Calculated properties

Si, (110) face, 5.8 Å film, hydrogen-capped; LDA; valence band maximum below the vacuum level 4.97 eV
ordered Ga0.5Al0.5P (P3m1, #156), (11-20) face, 3.8 Å film; LDA; valence band maximum below the vacuum level 6.01 eV
GaAlO3 (Pmn21, #31), (100) face, 9.2 Å film; PBE (remark: doubtful: the cells may differ in a second way, such as a distortion that only some of them made, so their differences needn't come from the stated change); valence band maximum below the vacuum level 6.80 eV
Hf2ZrSe6 (C2/m, #12), two-dimensional structure, 1 layer; HSE06@PBE; valence band maximum below the vacuum level 5.91 eV
WSSe (Cm, #8), two-dimensional structure, 2 layers; LDA (remark: doubtful); valence band maximum below the vacuum level 5.57 eV
In2CTe (R3m), (11-20) surface, 7.9 Å film; LDA; valence band maximum below the vacuum level 5.08 eV
PbZnSe2 (R3m, #160), two-dimensional structure, 1 layer; PBE+D3(BJ); valence band maximum below the vacuum level 5.97 eV
Cd2SSe (Pmn21), (100) surface, 4.2 Å film; HSE06@PBE; valence band maximum below the vacuum level 6.47 eV
NaCl-type LiI, (110) face, 17.0 Å film; PBEsol+D3; valence band maximum below the vacuum level 5.47 eV [expt.: LiI (Fm-3m): ionisation energy = 7.3 eV (photoemission threshold)]
lautite (CuAsS), (100) face, 22.3 Å film; r2SCAN; valence band maximum below the vacuum level 4.30 eV
InGaS3 (Cm, #8), (010) face, 7.7 Å film; PBE; valence band maximum below the vacuum level 6.33 eV
MoSeTe (Cm, #8), two-dimensional structure, 2 layers; rev-vdW-DF2 (remark: doubtful); valence band maximum below the vacuum level 5.10 eV
ordered InAs0.5Sb0.5 (P3m1, #156), (11-20) face, 9.1 Å film; r2SCAN; valence band maximum below the vacuum level 5.14 eV
rock-salt CsI, (001) face, 11.7 Å film; LDA; valence band maximum below the vacuum level 5.63 eV [expt.: CsI (Pm-3m): ionisation energy = 6.4 eV (photoemission threshold)]
CuAlNCl (P3m1, #156), (11-20) face, 6.5 Å film; PBE; valence band maximum below the vacuum level 5.23 eV
KGaF4 (I-4m2, #119), (100) face, 14.9 Å film; LAK; valence band maximum below the vacuum level 9.09 eV
2H-SiC (P63mc), (10-10) surface, 13.3 Å film, hydrogen-capped; WC; valence band maximum below the vacuum level 4.89 eV
WMoS2Se2 (Pm), sheet, 2 layers; PBE+D3(BJ); valence band maximum below the vacuum level 5.13 eV
WMoTe4 (Pmma), sheet, 1 layer; LDA; valence band maximum below the vacuum level 5.06 eV
HfSSe (Cm, #8), two-dimensional structure, 1 layer; PBEsol; valence band maximum below the vacuum level 5.85 eV
Bi3SbSeTe5 (Cm, #8), (010) face, 8.6 Å film; HSE06+D3(BJ); valence band maximum below the vacuum level 5.47 eV
AlAs, slab cut parallel to the (110) plane, about 12 Å thick; LDA; valence band maximum below the vacuum level 5.39 eV
monoclinic KO3Cl, (010) face, 11.2 Å film; r2SCAN; valence band maximum below the vacuum level 7.02 eV
CdSnTe2 (R-3m), (11-20) surface, 4.4 Å film; optB86b-vdW; valence band maximum below the vacuum level 5.07 eV
GeTiO3 (R-3), sheet, 1 layer; HSE06; valence band maximum below the vacuum level 6.36 eV
AlN, (10-10) face, 10.8 Å film; LDA; valence band maximum below the vacuum level 5.94 eV [expt.: AlN (P63mc): ionisation energy = 9.5 eV (air-exposed epitaxial film, unchanged after sputter and anneal, synchrotron ARUPS)]
K2MgCl4 (I4/mmm, #139), (100) face, 7.4 Å film; PBEsol; valence band maximum below the vacuum level 6.04 eV
Sr2MgB2O6 (C2/m), (100) surface, 3.9 Å film; PBE0@PBE; valence band maximum below the vacuum level 5.82 eV
In2TeS, sheet; HSE06; valence band maximum below the vacuum level 5.71 eV
ordered In0.5Ga0.5P (P3m1, #156), (11-20) face, 6.0 Å film; r2SCAN; valence band maximum below the vacuum level 5.74 eV
BaTe, slab cut parallel to the (110) plane, about 10 Å thick, with Pb for the outermost Ba; PW91; valence band maximum below the vacuum level 5.31 eV
In2GaAs2Sb (P3m1, #156), (11-20) face, 4.3 Å film; r²SCAN+D4; valence band maximum below the vacuum level 5.25 eV